Calculated properties

a-InGaZnO (In:Ga:Zn = 1:2:1), Ga atom (bonded to 5 O; 3.82 Å from the defect) at an O vacancy holding two H (charge 0; as two H on metals; the missing O was bonded to 1 In, 2 Ga and 1 Zn; nearest metals Ga at 1.8 Å, Ga at 2.1 Å, In at 2.1 Å, Zn at 2.6 Å and Zn at 3.6 Å) by LAK on r²SCAN geometries (remark: such values missed their lab check; a learned potential made the glass) => C_Q (e²qQ/h) of ⁷¹Ga 26.5 MHz
hafnium silicon telluride [P4/nmm], crystal structure from r2SCAN by LAK + Boltzmann transport with a constant relaxation time (remark: the same calculation in r2SCAN missed its lab check on Hall coefficients for a constant mean free path; without dispersion, so weakly bound layers or chains may lie too far apart; so anisotropic that a polycrystal's value can lie far from the mean) => weak-field ordinary Hall coefficient at 295 K with the magnetic field along the a axis -0.517 ×10⁻¹⁰ m³/C, low-field ordinary Hall coefficient RH at 295 K for B ∥ c 0.867 ×10⁻¹⁰ m³/C, ordinary RH at 295 K (low-field limit, directional average, negative if electron-like) -0.056 ×10⁻¹⁰ m³/C
the gas-phase dissociative ionization e⁻ + SiS → Si⁺ + S + 2 e⁻ by ωB97M-V//ωB97X-D3(BJ) (remark: not checked against measurements) => Eth (thermochemical, 0 K) 14.28 eV
bare Ru(0001), tetrakis(dimethylamido)hafnium adsorbed on a full inhibitor layer of benzaldehyde (bound by benzaldehyde → C7H5O* + ½ H2; 2.5 per nm²), 1.57 nm² cell by transition-state theory on r²SCAN+rVV10 (remark: not checked against measurements; with estimated vibrations) => Arrhenius activation energy for molecular desorption (250 °C) 0.82 eV, lg(A/s⁻¹) for desorption of the undissociated molecule, T = 250 °C 19.1, log10 k_des (k_des in s⁻¹) for desorption of the intact molecule at 150 °C 9.3, log10 k_des (k_des in s⁻¹) for desorption of the intact molecule at 250 °C 11.2, log10 k_des (k_des in s⁻¹) for desorption of the intact molecule at 350 °C 12.4
beta-gallium oxide [C2/m], W substituting for Ga, Ga site with 6 O ligands, mean bond length 2.00 Å, net spin moment 2 μB when the charge is +1 and 3 μB when it is 0 by HSE06 (remark: such values missed their lab check) => Franck–Condon shift dFC in charge state +1, from the geometry of charge state 0 0.99 eV, Huang–Rhys factor for lattice relaxation after the charge-state change 0 → +1, evaluated in charge state +1 17, effective phonon energy ħΩ in charge state +1, along the +1/0 configuration coordinate 52 meV, effective phonon energy ħΩ in charge state 0, along the +1/0 configuration coordinate 49 meV
indium gallium oxide (amorphous, 1 In per 5 Ga), O atom (bonded to 3 Ga at 1.80 to 1.94 Å), quenched structure 1, no defects by r2SCAN (remark: such values missed their lab check; a learned potential made the glass) => oxygen-17 quadrupolar coupling C_Q 4.03 MHz, asymmetry parameter η of the electric field gradient tensor 0.59
gas-phase reaction MoO2Br2 + cyclo[CH2SiH2CH2SiH2] → MoO2(CH2SiH2CH2SiH2Br)Br, second reactant: a molecular model of a carbosilane ring of two Si; surface modeled: a low-k organosilicate by ωB97X-D3(BJ) (remark: the new group bends back onto the metal, which a surface may not allow) => change in entropy from reactants to products at 298 K and 1 bar -164.1 J/(mol K), ZPE contribution to the enthalpy of reaction 5.7 kJ mol⁻¹
a-InGaZnO (In:Ga:Zn = 2:1:1), O atom (neighbours In at 2.17 Å (which has 5 O), In at 2.21 Å (5 O), In at 2.21 Å (5 O), In at 2.25 Å (6 O); 2.99 Å from the defect) at an O vacancy (charge +1; the missing O was bonded to 1 In, 1 Ga and 1 Zn; nearest metals Zn at 1.7 Å, Ga at 2.0 Å, In at 2.2 Å, Ga at 2.8 Å and Zn at 3.5 Å) by HSE06 on r²SCAN geometries (remark: a learned potential made the glass; it may ionize in a larger cell; this form is never the stable one in HSE06) => s-orbital spin population in the atom's PAW sphere 0.004 electrons, atomic p spin population (PAW sphere) 0.038 electrons
Mo at the Σ5 (210)[001] symmetric tilt grain boundary in fcc Cu, substituting for Cu 2.6 Å from the boundary plane, one solute atom per 0.86 nm² by r2SCAN (remark: this method missed its lab check) => impurity segregation energy with respect to the substitutional position in bulk Cu (negative = attractive) -0.17 eV
TiAl₂ [Cmmm], titanium atoms randomly occupying aluminum lattice sites, c = 6.2/100 per lattice site, or 9% relative to Al sites only, static ions, directional average by r²SCAN + Kubo-Greenwood on PBEsol geometries (remark: not checked against measurements; run without spin, though such a defect may be magnetic) => residual resistivity ρ0 131 μΩ-cm, residual resistivity per unit defect concentration 21 μΩ cm per % of sites
displacement of 2 H₂O from [Mn(H₂O)₆]²⁺(aq) by C₂O₄²⁻(aq) to form [Mn(C₂O₄)(H₂O)₄](aq), ligand, in any protonation state: oxalate by LC-ωPBE-D3(BJ)/SMD//B3LYP-D4 with no outer waters (remark: the same calculation in ωB97M-V/SMD missed its lab check; the method's mean absolute error on like measurements is 8.8 log units) => log₁₀ K_bind (25 °C) 13.4
surface reaction SiH₄(ads) + Cl(ads) → SiH₃(ads) + HCl(ads) on Si-terminated hexagonal MoSi₂(101̄1) by harmonic transition-state theory on RPBE//rev-vdW-DF2 => log10 of the site-normalized forward rate constant in s⁻¹ at unit coverages, 200 °C -5.1, log10 of the site-normalized forward rate constant in s⁻¹ at unit coverages, 300 °C -2.1, log10 of the site-normalized forward rate constant in s⁻¹ at unit coverages, 400 °C 0.0, 300 °C reverse rate constant per site at unit coverages, log10(k/s⁻¹) 2.2